DFT results

Pb3Hf2TiO9 (P3m1)
functional: DFT (PBEsol)
ρ: 9.643 g cm⁻³
average nearest-neighbor distance: 2.077 Å
cell length a: 5.724 Å
mean interatomic distance between hafnium and its 6 nearest neighbouring atoms: 2.072 Å

Al4GaAs3Sb2 (R3m)
functional: DFT (PBE)
ρ: 4.101 g cm⁻³
average nearest-neighbor distance: 2.525 Å
cell length a: 4.195 Å
cell length c: 51.49 Å
mean interatomic distance between gallium and its 4 nearest neighbouring atoms: 2.535 Å
mean interatomic distance between aluminum and its 4 nearest neighbouring atoms: 2.582 Å

KNa$_{3}$Se$_{2}$ (C2/m, #12)
functional: DFT (PBE)
ρ: 2.439 g cm⁻³
average nearest-neighbor distance: 2.935 Å
cell length a: 17.54 Å
unit-cell parameter b: 4.608 Å
cell length c: 10.58 Å
β angle of the conventional unit cell: 122.1 degrees

Cd$_{9}$ZnHg$_{2}$S$_{12}$ (Cm, #8)
functional: DFT (r2SCAN)
ρ: 5.150 g cm⁻³
average nearest-neighbor distance: 2.501 Å
cell length a: 15.27 Å
unit-cell parameter b: 12.43 Å
cell length c: 7.162 Å
β angle of the conventional unit cell: 117.9 degrees

Sc$_{2}$Al$_{3}$InN$_{6}$ (Cm, #8)
functional: DFT (PBE)
ρ: 4.921 g cm⁻³
average nearest-neighbor distance: 2.101 Å
cell length a: 15.95 Å
unit-cell parameter b: 3.077 Å
cell length c: 5.392 Å
β angle of the conventional unit cell: 109.4 degrees

Si$_{10}$GeCSn$_{8}$ (P1, #1)
functional: DFT (PBE)
ρ: 4.423 g cm⁻³
average nearest-neighbor distance: 2.376 Å
cell length a: 7.111 Å
unit-cell parameter b: 7.123 Å
cell length c: 10.92 Å
mean interatomic distance between germanium and its 4 nearest neighbouring atoms: 2.531 Å

Te$_{5}$Se (C2, #5)
functional: PBE+D3(BJ)
ρ: 6.447 g cm⁻³
average nearest-neighbor distance: 2.806 Å
cell length a: 13.75 Å
unit-cell parameter b: 4.304 Å
cell length c: 7.361 Å
β angle of the conventional unit cell: 122.0 degrees

PtCo$_{2}$NiAl$_{4}$ (P4/mmm, #123)
functional: DFT (PBE)
ρ: 7.959 g cm⁻³
average nearest-neighbor distance: 2.509 Å
cell length a: 2.843 Å
cell length c: 12.38 Å
mean interatomic distance between nickel and its 8 nearest neighbouring atoms: 2.502 Å
mean interatomic distance between cobalt and its 8 nearest neighbouring atoms: 2.479 Å

K$_{10}$Au$_{2}$AsP$_{3}$ (P3m1, #156)
functional: DFT (PBEsol)
ρ: 3.087 g cm⁻³
average nearest-neighbor distance: 2.922 Å
cell length a: 5.619 Å
cell length c: 18.75 Å
average As nearest-neighbor distance: 2.509 Å
average P nearest-neighbor distance: 2.378 Å

Ti$_{2}$Nb$_{2}$Co$_{3}$Ru (Fmmm, #69)
functional: DFT (PBEsol)
ρ: 8.396 g cm⁻³
average nearest-neighbor distance: 2.615 Å
cell length a: 6.051 Å
unit-cell parameter b: 8.535 Å
cell length c: 8.570 Å
mean interatomic distance between ruthenium and its 8 nearest neighbouring atoms: 2.619 Å

SnSiC$_{2}$ (P$\bar{4}$m2, #115)
functional: DFT (PBE)
ρ: 5.382 g cm⁻³
average nearest-neighbor distance: 1.996 Å
mean interatomic distance between silicon and its 4 nearest neighbouring atoms: 1.940 Å
mean interatomic distance between tin and its 4 nearest neighbouring atoms: 2.163 Å

spinel MnFe$_{2}$O$_{4}$ (Fd$\bar{3}$m, #227)
functional: DFT (PBE)
remark: not the ground state; doubtful
ρ: 5.098 g cm⁻³
average nearest-neighbor distance: 1.960 Å
cell length a: 8.439 Å
mean interatomic distance between manganese and its 4 nearest neighbouring atoms: 1.921 Å
lab value: density = 4.99 g/cm³ (polycrystal, X-ray density), a = 8.511 Å (spinel)

W4Al4BiSb3 (Imm2)
functional: DFT (PBE)
ρ: 11.04 g cm⁻³
average nearest-neighbor distance: 2.786 Å
cell length a: 4.942 Å
unit-cell parameter b: 9.888 Å
cell length c: 8.726 Å
mean interatomic distance between bismuth and its 10 nearest neighbouring atoms: 2.917 Å

LuInAl$_{2}$O$_{6}$ (R3, #146)
functional: DFT (PBEsol)
ρ: 7.215 g cm⁻³
average nearest-neighbor distance: 1.934 Å
cell length a: 5.170 Å
cell length c: 13.12 Å
mean interatomic distance between indium and its 6 nearest neighbouring atoms: 2.208 Å

Zn$_{6}$AsP$_{2}$Br$_{3}$ (P2, #3)
functional: DFT (PBEsol)
ρ: 4.991 g cm⁻³
average nearest-neighbor distance: 2.364 Å
cell length a: 6.916 Å
unit-cell parameter b: 4.003 Å
cell length c: 9.240 Å
β angle of the conventional unit cell: 90.65 degrees

L10 AgPd
functional: DFT (PBEsol)
ρ: 11.48 g cm⁻³
average nearest-neighbor distance: 2.780 Å
mean interatomic distance between silver and its 12 nearest neighbouring atoms: 2.798 Å
mean interatomic distance between palladium and its 12 nearest neighbouring atoms: 2.798 Å